SrGa₂Te₄ (Cccm)
functional: r2SCAN
clamped-ion permittivity ε∞ computed with the r2SCAN functional: 8.13

Ga₂Ti₅N₃ (R3̄m)
functional: r2SCAN
cell volume per atom: 12 Å³/atom

defect chalcopyrite HgAl₂Te₄
functional: HSE06
ΔEf: -0.5 eV/atom

Sc5Bi4As (I4/mmm)
functional: r²SCAN+rVV10
ΔEf: -1.0 eV/atom